Simulation summary

LAK on r²SCAN geometries predicts that an O atom (bonded to 1 In and 2 Ga; to 1 In, 2 Ga and 1 Zn without the defect; 2.53 Å from the defect) at an O vacancy holding one H (charge +1; as H on metal; the missing O was bonded to 1 In, 1 Ga and 1 Zn; nearest metals Zn at 1.9 Å, Ga at 2.0 Å, In at 2.2 Å, Ga at 2.6 Å and Ga at 2.9 Å) in amorphous InGaZnO4 (remark: such values missed their lab check; a learned potential made the glass) has a quadrupole coupling C_Q of ¹⁷O of 4.66 MHz.